At the r2SCAN level, AmCm3(PO4)4 [Cm, no. 8] shows an electrons per atom (filled shells, Am 6d) of 1.1, a band centre from the valence band top (filled shells, Am 6d) of -5.20 eV, an electrons per atom (filled shells, Am 5f) of 6.2, a band centre from the valence band top (filled shells, Am 5f) of -0.48 eV, an electrons per atom (filled shells, Cm 6d) of 1.1 and a band centre from the valence band top (filled shells, Cm 6d) of -5.15 eV.
According to r2SCAN+U, Rb4CuSi2O7 [P-1, no. 2] has an electrons per atom (filled shells, O 2p) of 5.2 and a band centre from the valence band top (filled shells, O 2p) of -2.64 eV.
At the r2SCAN level, Eu2V2O7 [C2/m, no. 12] shows an electrons per atom (filled shells, O 2p) of 4.8 and a band centre from the Fermi level (filled shells, O 2p) of -5.17 eV.
At the r2SCAN+U level, cubic perovskite potassium manganese trifluoride shows an electrons per atom (filled shells, K 3p) of 6.0, a band centre from the valence band top (filled shells, K 3p) of -12.65 eV, an electrons per atom (filled shells, Mn 3d) of 5.2, a band centre from the valence band top (filled shells, Mn 3d) of -1.57 eV, an electrons per atom (filled shells, F 2p) of 5.8 and a band centre from the valence band top (filled shells, F 2p) of -4.22 eV.
At the r2SCAN level, ZrCrP [Pnma, no. 62] shows an electrons per atom (filled shells, Zr 4d) of 3.3, a band centre from the Fermi level (filled shells, Zr 4d) of -2.72 eV, an electrons per atom (filled shells, Cr 3d) of 5.1, a band centre from the Fermi level (filled shells, Cr 3d) of -2.31 eV, an electrons per atom (filled shells, P 3p) of 3.8 and a band centre from the Fermi level (filled shells, P 3p) of -4.77 eV.
At the r2SCAN level, Ca2Ir2InGe3 [Cm, no. 8] shows an electrons per atom (filled shells, Ge 4s) of 1.5, a band centre from the Fermi level (filled shells, Ge 4s) of -8.85 eV, an electrons per atom (filled shells, Ge 4p) of 3.0 and a band centre from the Fermi level (filled shells, Ge 4p) of -3.42 eV.
According to r2SCAN, Ti3Ni4P4 [Immm, no. 71] has an electrons per atom (filled shells, Ti 3d) of 3.0, a band centre from the Fermi level (filled shells, Ti 3d) of -2.55 eV, an electrons per atom (filled shells, Ni 3d) of 8.9, a band centre from the Fermi level (filled shells, Ni 3d) of -2.78 eV, an electrons per atom (filled shells, P 3p) of 3.9 and a band centre from the Fermi level (filled shells, P 3p) of -5.29 eV.
According to r2SCAN, PaPt3 [P63/mmc, no. 194] has an electrons per atom (filled shells, Pa 6d) of 3.3, a band centre from the Fermi level (filled shells, Pa 6d) of -4.21 eV, an electrons per atom (filled shells, Pa 5f) of 1.7, a band centre from the Fermi level (filled shells, Pa 5f) of -2.70 eV, an electrons per atom (filled shells, Pt 5d) of 8.8 and a band centre from the Fermi level (filled shells, Pt 5d) of -3.83 eV.
According to r2SCAN+rVV10, Rb4Na2BiSb [P-6m2, no. 187] has an electrons per atom (filled shells, Rb 4p) of 6.0, a band centre from the valence band top (filled shells, Rb 4p) of -12.18 eV, an electrons per atom (filled shells, Bi 6s) of 1.8, a band centre from the valence band top (filled shells, Bi 6s) of -9.08 eV, an electrons per atom (filled shells, Bi 6p) of 4.7 and a band centre from the valence band top (filled shells, Bi 6p) of -0.49 eV.
At the r2SCAN level, NbFe2Ir [P4/mmm, no. 123] shows an electrons per atom (filled shells, Nb 4d) of 4.4, a band centre from the Fermi level (filled shells, Nb 4d) of -2.92 eV, an electrons per atom (filled shells, Fe 3d) of 6.7, a band centre from the Fermi level (filled shells, Fe 3d) of -2.64 eV, an electrons per atom (filled shells, Ir 5d) of 8.0 and a band centre from the Fermi level (filled shells, Ir 5d) of -3.56 eV.
According to r2SCAN+rVV10, Ba2AuSnSe5 [Cmc21, no. 36] has an electrons per atom (filled shells, Ba 5p) of 6.0, a band centre from the Fermi level (filled shells, Ba 5p) of -12.47 eV, an electrons per atom (filled shells, Au 5d) of 9.5, a band centre from the Fermi level (filled shells, Au 5d) of -3.82 eV, an electrons per atom (filled shells, Sn 5s) of 1.3 and a band centre from the Fermi level (filled shells, Sn 5s) of -7.62 eV.
At the r2SCAN level, LaNi2Al2 [Fddd, no. 70] shows an electrons per atom (filled shells, La 5d) of 2.3, a band centre from the Fermi level (filled shells, La 5d) of -2.48 eV, an electrons per atom (filled shells, La 4f) of 0.2, a band centre from the Fermi level (filled shells, La 4f) of -1.86 eV, an electrons per atom (filled shells, Ni 3d) of 8.9 and a band centre from the Fermi level (filled shells, Ni 3d) of -2.02 eV.